Simulation summary

formula  symmetry  theory  net magnetic moment μ [μB per atom]
MgCdCoAs2O8  P1, No. 1  TASK  0.2